According to r2SCAN meta-GGA, Cd2 Pb4 Se3 Te3 in #5 (remark: doubtful: the cell and its end members may not have kept one structure) has an enthalpy of mixing ΔH$_{mix}$ from the Immm end members Pb$_2$CdSe$_3$ and Pb$_2$CdTe$_3$ of 13.22 meV per atom.
At the DFT (PBEsol) level, Cd2 Pb4 Se5 Te1 in #5 shows an enthalpy of mixing ΔH$_{mix}$ from the Immm end members Pb$_2$CdSe$_3$ and Pb$_2$CdTe$_3$ of 7.158 meV per atom.